## MoVTe2Se2 (space group P3m1), +1.5% biaxial strain in the (0001) plane
rev-vdW-DF2 results
lattice constant a: 3.487 Å
lattice constant c: 13.16 Å
density: 6.710 g/cm³
mean distance to the nearest neighbour: 2.597 Å
shortest distance from Mo to its first shell of neighbours: 2.567 Å
longest distance from Mo to its first shell of neighbours: 2.735 Å

## SrBeTiPb$_{2}$ (space group No. 129)
DFT (PBE) results
lattice constant a: 4.617 Å
density: 7.506 g/cm³
mean distance to the nearest neighbour: 2.856 Å
longest distance from Pb to its first shell of neighbours: 2.737 Å

## 2H-WSe$_{2}$ (space group No. 194), (0001)-plane biaxial strain: +1.5%
PBE+D3(BJ) results
lattice constant a: 3.330 Å
lattice constant c: 12.72 Å
density: 9.295 g/cm³
mean distance to the nearest neighbour: 2.545 Å
shortest distance from Se to its first shell of neighbours: 2.545 Å
longest distance from Se to its first shell of neighbours: 2.545 Å
measured: unstrained WSe2 (2H, P63/mmc): a = 3.286 Å; unstrained WSe2 (hexagonal, P63/mmc): density 9.2 g/cm³ (298 K)

## Sc$_{2}$InGaO$_{6}$ (space group No. 164)
DFT (PBE) results
lattice constant a: 3.402 Å
lattice constant c: 12.59 Å
density: 4.873 g/cm³
mean distance to the nearest neighbour: 2.086 Å
shortest distance from In to its first shell of neighbours: 2.239 Å
longest distance from In to its first shell of neighbours: 2.239 Å

## MoVSn$_{2}$Se$_{8}$ (space group No. 6), (001)-plane biaxial strain: +1.6%
rev-vdW-DF2 results
lattice constant a: 8.970 Å
lattice constant b: 3.600 Å
lattice constant c: 8.752 Å
density: 5.973 g/cm³
mean distance to the nearest neighbour: 2.597 Å
shortest distance from V to its first shell of neighbours: 2.448 Å

## WPt$_{3}$ (space group No. 139), (001)-plane biaxial strain: -0.75%
DFT (PBE) results
lattice constant a: 3.890 Å
lattice constant c: 8.150 Å
density: 20.71 g/cm³
mean distance to the nearest neighbour: 2.750 Å
shortest distance from W to its first shell of neighbours: 2.750 Å
longest distance from W to its first shell of neighbours: 2.817 Å

## ScIn$_{2}$P$_{2}$As (space group No. 187), P = 3 GPa
PBE+D3(BJ) results
lattice constant a: 4.374 Å
lattice constant c: 9.052 Å
density: 4.556 g/cm³
mean distance to the nearest neighbour: 2.525 Å
shortest distance from P to its first shell of neighbours: 2.525 Å
longest distance from P to its first shell of neighbours: 2.755 Å

## PbSnSbCl (space group No. 160)
DFT (PBEsol) results
lattice constant a: 4.460 Å
lattice constant c: 20.67 Å
density: 6.758 g/cm³
mean distance to the nearest neighbour: 3.048 Å
shortest distance from Cl to its first shell of neighbours: 3.088 Å
longest distance from Cl to its first shell of neighbours: 3.176 Å